DFT results

r²SCAN run on Ga3BO6 (Pna21) finished: computed least direct gap = 3.75 eV
HSE run on CaAgCl3 (R-3c) finished: computed least direct gap = 4.96 eV
HSE run on HfS2 (R-3m) finished: computed least direct gap = 3.00 eV
HSE run on Ag2FeGaS4 (I-4) finished: computed least direct gap = 2.00 eV
HSE run on Pt₂TeI₂ (I-4m2, tetragonal) finished: computed least direct gap = 1.99 eV
r²SCAN run on aluminum orthoarsenate (P3₁21, trigonal) finished: computed least direct gap = 5.08 eV
HSE run on Ag₂SrSiS₄ (I-42m, tetragonal) finished: computed least direct gap = 2.40 eV
HSE run on 2H-moly disulfide (P6₃/mmc, hexagonal) finished: computed least direct gap = 2.17 eV
HSE06+D3 run on Sb₂O₂ClF (Cm, monoclinic) finished: computed least direct gap = 4.08 eV, density = 4.69 g/cm³, energy above competing phases = 36 meV/atom
GGA-PBEsol run on TlPaO₄ (R-3m, rhombohedral) finished: computed least direct gap = 2.21 eV
r²SCAN run on Na2CdZnF6 (R3) finished: computed least direct gap = 4.25 eV
HSE run on CsInMo2O8 (R-3) finished: computed least direct gap = 5.53 eV